Calculated properties

Crystal, System, Method, Remark, Result
the gas-phase protolysis Rh(acac)(cod) + HI → Rh(cod)I + Hacac, "Hacac: acetylacetone (enol), acac: acetylacetonate, cod: 1,5-cyclooctadiene", r2SCAN-D4//ωB97X-D3(BJ), the same calculation in ωB97M-V missed its lab check on transition metals' reaction enthalpies, reaction enthalpy at 298 K 28.3 kJ/mol
the gas-phase dissociative electron attachment e⁻ + In(OiPr) → In + OiPr⁻, -, CCSD(T)//ωB97X-D3(BJ), not checked against measurements, thermochemical threshold energy at 0 K 1.75 eV
"Si(111), with one H on each top Si atom", "etch step (*Si)2SiCl2 + HCl(g) → (*Si)SiCl3 + *SiH (HCl breaking the Si-Si back bond; once the site has reacted with 1 HCl), 1.15 nm² cell", ωB97M-V//r2SCAN+rVV10 with a CCSD(T) cluster correction, not checked against measurements, adsorption energy before reaction (negative if bound) -0.19 eV; reaction energy (from the separated reactants to the product) -0.43 eV
interstitial H in amorphous In-Ga-Zn oxide (In:Ga:Zn = 1:2:1), "171-atom sample no. 7, Fermi level at the conduction band minimum, against ½H2", HSE06, "a learned potential made the glass; the activation energy is too high, to judge by measurements", lowest formation energy plus long-range migration barrier (charge +1) 0.59 eV
α-PbO2-type SnO2, stress-free, r2SCAN+rVV10, this method missed its lab check; the α-PbO2-type cell's phonons weren't tested, energy relative to the rutile phase 40.8 meV per formula unit
"zinc–oxygen bond breaking in Zn(OH)(H2O)2–OIn(OH)2(H2O) on reaction with H3PO4 in water (cluster model of an oxide of indium, gallium, zinc or tin, for example IGZO or ITO)", "3 additional explicit water molecules, 1 M etchant, pathway in which the metal first binds the incoming group", ωB97M-V/SMD//B3LYP-D4, "this method missed its lab check; the change with temperature is unreliable; the metal has fewer neighbors than in many solids, so may react far more easily than its film; the metal may hold too few waters; ωB97M-V's barriers on metals are below measured ones; forms with a further bridge, which can be much lower, were left out", "Gibbs energy barrier at 80 °C (largest rise from the reactants or any minimum reached first) 33.8 kJ/mol; log10 of the Eyring rate per bond in s⁻¹ (80 °C, 1 mol/L of etchant) 7.9; Gibbs energy barrier at 160 °C (largest rise from the reactants or any minimum reached first) 34.8 kJ/mol; log10 of the Eyring rate per bond in s⁻¹ (160 °C, 1 mol/L of etchant) 8.8"
gaseous C2F2⁻, "doublet, anion of: difluoroacetylene", ωB97X-D3(BJ), -, Hirshfeld charge on each F atom -0.17 e; Hirshfeld charge on each C atom -0.33 e; Hirshfeld spin population on each F atom 0.07; Hirshfeld spin population on each C atom 0.43
polar Pca2₁ orthorhombic ZrO2, "(111) layer strained biaxially by +3%, no domain walls, long axis as 1 and polarization direction as 3, fluorite taken as the nonpolar reference", r²SCAN, not checked against measurements, "piezoelectric constant d33,f of a clamped film (along its normal) 1.52 pm/V"
Nb(110) with 3.3 Cl per nm² on its terrace, "etch step *NbO + *Cl → NbOCl(g) (the Nb is an adatom, and takes Cl from the terrace), 1.23 nm² cell", r2SCAN+rVV10, not checked against measurements, activation barrier 0.57 eV; reverse barrier (from the adsorbed products) 0.29 eV
"fluorinated alpha-Al2O3(0001), 15.3 F/nm²", "reaction Al* + 3 F* + HBr(g) → Al vacancy + AlF2Br(g) + HF(g) at a top Al atom (originally bonded to 3 O and 3 F), lateral cell area of 1.37 nm²", r2SCAN+rVV10, this method missed its lab check on which materials etch, overall reaction energy per atom removed 5.07 eV
gaseous Hf(MeCp)2(OMe), name: methoxobis(methylcyclopentadienyl)hafnium, ωB97M-V//ωB97X-D3(BJ), -, Hf 5d share of the orbital emptied by vertical ionization 68 %; Hf 6s share of the orbital emptied by vertical ionization 16 %; C 2p share of the orbital emptied by vertical ionization 12 %; root-mean-square radius of the orbital emptied by vertical ionization 1.8 Å
dissociative ionization of gaseous MnI3 into MnI2 + I⁺ + 2 e⁻ by electron impact, -, PBE0-D3(BJ)//ωB97X-D3(BJ), "not checked against measurements; includes a large, rough spin-orbit shift", thermochemical threshold energy at 0 K 11.29 eV